Simulation summary

orthorhombic GaLaOSe2 (space group Pbcm); PBEsol; formation energy -1.83 eV per atom